When InAsTe3 (R3m) is calculated with optB86b-vdW, the energy of formation is -0.1 eV per atom.

We ran HSE06 on ZrSi2O6 (C2/c) and found that its energy of formation is -3.1 eV per atom.

When hexagonal Zr2GeTe (P6_3/mmc, #194) is calculated with r2SCAN, the energy of formation is -1.0 eV per atom.

As measured, FeAl2 (P-1) has a formation enthalpy of -81.59 kJ/mol (298 K). We ran r2SCAN on MoSi2-type FeAl2 (I4/mmm, #139) and found that its energy of formation is -0.3 eV per atom.

We ran r2SCAN on TiCu4Al (Cmmm) and found that its energy of formation is -0.2 eV per atom.

We ran r2SCAN on Nb3Al2 (I4/mmm) and found that its energy of formation is -0.2 eV per atom.

We ran r2SCAN on monoclinic CoSbAs (P2_1/c, #14) and found that its energy of formation is -0.2 eV per atom.

We ran r2SCAN on triclinic NaC6H3O4N2·2H2O (P-1, #2) and found that its energy of formation is -0.7 eV per atom.

We ran r2SCAN on trigonal SrMg2P2 (P-3m1, #164) and found that its energy of formation is -1.2 eV per atom.

When ScV2Ga4 (I4/mmm) is calculated with r2SCAN, the energy of formation is -0.5 eV per atom.

As measured, LaSi (Pnma) has a formation enthalpy of -130 kJ/mol (298 K). We ran r2SCAN on FeB-type LaSi (no spin) and found that its energy of formation is -0.8 eV per atom.

When orthorhombic Sr2Mn2O5 (Pbam, #55) is calculated with r2SCAN, the energy of formation is -2.6 eV per atom.

We ran HSE06 on KLiZrSe3 (Cmcm) and found that its energy of formation is -1.5 eV per atom.

We ran HSE06 on monoclinic SrMn4O8 (P2_1/c, #14) and found that its energy of formation is -2.0 eV per atom.

When orthorhombic FeAsO3 (Pnma, #62) is calculated with HSE06, the energy of formation is -1.3 eV per atom.

We ran r2SCAN on monoclinic Mg7Al22O40 (Cm, #8) and found that its energy of formation is -3.2 eV per atom.